Simulation summary

1. In-Ga-Zn oxide (amorphous, 1:4:1 metal atomic ratio), O atom (bonded to 2 In, 1 Ga and 1 Zn; 1.97 Å from the defect) at an O vacancy (charge +2; the missing O was bonded to 2 Ga and 1 Zn; nearest metals Zn at 2.0 Å, Ga at 2.4 Å, Ga at 3.0 Å, Zn at 3.5 Å and In at 3.6 Å): LAK on r2SCAN geometries (remark: such values missed their lab check; a learned potential made the glass) ¹⁷O quadrupolar coupling constant C_Q 3.77 MHz